Q: What does PBEsol interface line-up with HSE06 oxide band edges give for the TiC metal gate on 2.8 nm of HfO₂ over 0.4 nm of SiO₂ with 3 tantalum atom(s) in the capping plane and with 3 oxygen-plane and 4 contact-plane sites vacant?
A: The effective work function is 4.69 eV.